Simulation summary

compound & space group & case & functional & remark & result \\
\hline
reaction Al(N(CH3)2)I* → Al(N(CH3)2)* + I* on Al-terminated θ-CuAl2(001) & - & - & r2SCAN+rVV10//rev-vdW-DF2 & the same calculation in rev-vdW-DF2 missed its lab check; the surface itself rearranges & forward activation barrier from the adsorbed reactant 0.61 eV \\
the aqueous cleavage of the Si-Ge bond of Si(GeH3)(OH)2-GeH3 (a cluster model of SiGe) by F⁻ with NH4⁺ & - & 3 further explicit waters, etchant at 1 mol/L, its parts already together, associative path & LC-ωPBE-D3(BJ)/SMD//B3LYP-D4 & this method missed its lab check & relative free energy of the product complex (PC) at 25 °C, with the sum of the isolated reactants set to zero -67.0 kJ/mol \\
Hf(NH$_{3}$)(a) → Hf(a) + NH$_{3}$(a) on the (100) face of HfN exposing both Hf and N & - & - & RPBE//rev-vdW-DF2 & the program warned about an electronic state & forward activation barrier from the adsorbed reactant 0.80 eV \\
amorphous Si3N4 with 4.3 NH2 and 4.3 NH per nm² & - & 3-hexyne adsorbed, 1.16 nm² cell & r2SCAN+rVV10 & not checked against measurements; one patch of a glass that a learned potential made; the slab has a lower form & energy of molecular adsorption, with negative values meaning bound -0.74 eV \\
gas-phase reaction TeH(NiPr2) → TeH2 + iPrN=CMe2 & - & - & ωB97M(2)//PBE0-D3(BJ) & not checked against measurements & ΔH(298 K) of reaction 14.3 kJ/mol \\
hydroxylated monoclinic HfO$_{2}$(-111) surface (2.3 terminal OH/nm², 2.3 bridging OH/nm²) & - & O atom (bonded to C) of intact adsorbed CO, coverage 0.76 per nm² & r2SCAN ΔSCF on r2SCAN+rVV10 geometries & its lab check passed, but had no case like this & O 1s BE shift from the substrate line (initial-state part only) 3.71 eV \\
N interstitial in a stack of monoclinic HfO$_{2}$(001) between two Ti$_{3}$AlC(001) electrodes & - & in the electrode's outer plane at interface 1, 7.5×10¹³ per cm² & LAK & one site in one model; not checked against measurements & defect formation energy for electrons exchanged with the electrode Fermi level, with respect to N$_{2}$ molecules -2.45 eV \\
one Y atom on free-standing monolayer 1H-MoS2 with O in place of both S atoms of one column & - & where it lands & r2SCAN+rVV10 & this method missed its lab check & d$_{⊥}$ from the sheet mid-plane 2.58 angstrom \\
shorted capacitor of polar (Pca21) Hf0.5Zr0.5O2 (001) on Ti-ended TiN(111) and under W(110) & - & 8 cation planes thick, ordered alloy, rock-salt TiN and bcc W strained to fit the film, abrupt single-domain model, polarization counted from cubic fluorite, polarized toward the top interface & LDA on r2SCAN+rVV10 geometries & not checked against measurements & E$_{⊥}$ in the film (normal to the film plane, negative if opposing P) 3.6 MV/cm \\
amorphous InGaZnO4 of low density (4.75 g/cm³) & - & Ga atom (bonded to 4 O; 2.81 Å from the defect) at interstitial H (charge -1; as H on metal; nearest metals Ga at 1.6 Å, Ga at 2.0 Å, Ga at 2.8 Å, Zn at 3.3 Å and In at 3.4 Å) & r2SCAN & such values missed their lab check; a learned potential made the glass; usually not the lowest form at this charge & ⁷¹Ga quadrupole coupling C_Q (eQV_zz/h) -18.9 MHz; asymmetry parameter of the nuclear quadrupole interaction 0.79 \\
one F atom replacing one O atom in a-Ga$_{2}$O$_{3}$ & - & mean over sites & HSE06 & a learned potential made the glass; not checked against measurements & reaction energy ΔE for V_O (charge 0) + ½F$_{2}$ → filled site (charge +1) with E$_{F}$ at the conduction band minimum (negative if favourable) -3.60 eV; reaction energy ΔE for V_O (charge +2) + ½F$_{2}$ → filled site (charge +1) with E$_{F}$ at the conduction band minimum (negative if favourable) -5.24 eV \\
Si & P6$_{3}$/mmc & (0001) I3 (T2) stacking fault, repeated every 51 Å & r2SCAN & not checked against measurements & calculated bandgap of the fault-free crystal 0.612 eV \\